Calculated properties

[r²SCAN] Pd3Pt2Ag3 in Immm: unscreened plasma energy of free electrons = 5.35 eV, least unscreened plasma energy over polarisations = 4.55 eV, lowest plasmon = 22.35 eV, plasmonic quality −ε1/ε2 at 633 nm = 0.62, sunlight absorbed by an opaque piece = 31 %, daylight through a 10 nm film = 26 %
[r²SCAN] SrRuAs2 in P4/nmm: unscreened plasma energy of free electrons = 5.43 eV, least unscreened plasma energy over polarisations = 0.48 eV, lowest plasmon = 4.10 eV, width of clear window above plasmon = 0.00 eV, sunlight absorbed by an opaque piece = 45 %, daylight through a 10 nm film = 33 %
[r²SCAN] Pd3AuGa4 in R3: unscreened plasma energy of free electrons = 4.92 eV, least unscreened plasma energy over polarisations = 4.82 eV, lowest plasmon = 13.58 eV, sunlight absorbed by an opaque piece = 41 %, daylight through a 10 nm film = 16 %, width of hyperbolic range = 0.00 eV
[r²SCAN] ScVRu2 in P4/mmm: unscreened plasma energy of free electrons = 3.85 eV, least unscreened plasma energy over polarisations = 3.39 eV, lowest plasmon = 10.86 eV, sunlight absorbed by an opaque piece = 40 %, daylight through a 10 nm film = 9 %, width of hyperbolic range = 0.00 eV
[r²SCAN] La4NiAl12 in Im-3m: unscreened plasma energy of free electrons = 3.01 eV, lowest plasmon = 14.00 eV, plasmonic quality −ε1/ε2 at 633 nm = 0.09, sunlight absorbed by an opaque piece = 37 %, daylight through a 10 nm film = 16 %, mean interband ε2 from 800 to 2500 nm = 45
[r²SCAN] NiRh3Zn4 in P4/mmm: unscreened plasma energy of free electrons = 5.74 eV, least unscreened plasma energy over polarisations = 4.76 eV, plasmonic quality −ε1/ε2 at 633 nm = 0.25, sunlight absorbed by an opaque piece = 37 %, daylight through a 10 nm film = 30 %, mean interband ε2 from 800 to 2500 nm = 24
[r²SCAN] YNiGa3Al in Cmcm: unscreened plasma energy of free electrons = 4.66 eV, least unscreened plasma energy over polarisations = 3.27 eV, lowest plasmon = 14.75 eV, plasmonic quality −ε1/ε2 at 633 nm = 0.06, sunlight absorbed by an opaque piece = 37 %, daylight through a 10 nm film = 17 %
[r²SCAN] La2Pd2Ga in Immm: unscreened plasma energy of free electrons = 3.80 eV, least unscreened plasma energy over polarisations = 3.62 eV, lowest plasmon = 11.17 eV, plasmonic quality −ε1/ε2 at 633 nm = 0.17, sunlight absorbed by an opaque piece = 43 %, daylight through a 10 nm film = 30 %